Simulation summary

formula; method; remark; result
tetragonal Ta3B2(110)/orthorhombic SrCaGe(100) stack; r²SCAN+rVV10; this method failed a lab check: work of separation; work of separation 2.02 J/m²
orthorhombic Nb3B4(001)/tetragonal LaSF(001) stack; r²SCAN+rVV10; this method failed a lab check: work of separation; work of separation 1.96 J/m²
Al0.4375Ga0.5625As0.5625P0.4375/In0.125Al0.875P heterojunction on GaAs(001); HSE06+SOC; -; "electron barrier from the first layer into the second -0.387 eV; hole barrier from the first layer into the second 0.472 eV; calculated first layer's gap 1.864 eV; calculated second layer's gap 1.949 eV"
cubic LaMg2(100)/cubic NbN(100) stack; r²SCAN+rVV10; -; "work of separation 1.94 J/m²; shortest distance across 2.12 Å; contact potential 0.40 eV"
cubic ZrMo2(100)/tetragonal AgAuF4(100) stack; r²SCAN+rVV10; -; "shortest distance across 1.94 Å; interface dipole -3.08 eV"
InAs/InAs0.6875P0.3125 on InAs(001); HSE06+SOC; -; "electron barrier from the first layer into the second 0.139 eV; hole barrier from the first layer into the second 0.073 eV; calculated first layer's gap 0.300 eV; calculated second layer's gap 0.511 eV"
hexagonal BeO(11-20)/cubic ZrN(100) stack; r²SCAN+rVV10; "an idealized interface; this method failed its lab check"; "inverse interface capacitance with relaxed ions 0.2 m²/F; added equivalent oxide thickness with relaxed ions 0.1 Å"
hexagonal Co(0001)/SiC(110) (F-43m) stack; r²SCAN+rVV10; this method failed a lab check: work of separation; work of separation 3.53 J/m²
tetragonal HfO2(100) covered by cubic NdZn(110); r²SCAN+rVV10 with HSE06 band edges; "this method failed a lab check: a barrier's change between two metals on one substrate; 4f levels left out"; "electron barrier 1.74 eV; hole barrier 4.56 eV"
C2/m Al2O3(100) on Im-3m Ta(110); r²SCAN+rVV10; this method missed its lab check; electronic permittivity of the film along the normal 3.02
film of orthorhombic LaAsTe(100) on rhombohedral AlF3(10-11); r²SCAN+rVV10 with HSE06 band edges; -; "valence offset (film less substrate) 9.08 eV; conduction offset (film less substrate) -1.21 eV"
Rh/BAs(110) metal-semiconductor junction; r²SCAN with HSE06 band edges; "this method failed a lab check: a barrier's change between two contacts on one III–V crystal; this method failed a lab check: a barrier's change between two nitrides or other such compounds on Si or Ge"; "electron barrier 1.39 eV; hole barrier 0.37 eV"